Within DFT (r2SCAN), the (100) surface of Y6Ni2Ag (Immm) (no spin) (remark: perhaps lowered by a distortion) is found to have a surface energy σ of 1.08 J m⁻².
Within DFT (r2SCAN), the (001) face of manganese oxide (Mn5O8) (C2/m) (remark: may be polar) is found to have a surface energy σ of 1.12 J m⁻².
intermetallic LuTaRu4Sn2 (01-15) (R-3m) was studied in DFT (r2SCAN), where its surface energy σ equals 2.22 J m⁻².
Within DFT (r2SCAN), the (20-1) surface of La4CuO7 (C2/m) is found to have a surface energy σ of 0.74 J m⁻².